Computed values

| Formula | Symmetry | Functional | Volume per atom [Å^3/atom] |
|---|---|---|---|
| Pd3As | Pnma, orthorhombic | r2SCAN | 15.7 |